Calculated properties

1. amorphous InGaZnO4 generated with a cooling rate of 3 K/ps, In atom (bonded to 5 O and 1 H; to 6 O without the defect; 1.93 Å from the defect) at an O vacancy holding one H (charge -1; as H on metal; the missing O was bonded to 2 In, 1 Ga and 1 Zn; nearest metals Zn at 1.7 Å, Ga at 1.7 Å, In at 2.0 Å, In at 2.3 Å and Zn at 3.2 Å): LAK on r2SCAN geometries (remark: such values missed their lab check, which had only other elements; a learned potential made the glass; it may ionize in a larger cell; metals trap two of the electrons, and in HSE06 such forms are almost never as stable as charge +1) quadrupole coupling C_Q of ¹¹⁵In 188 MHz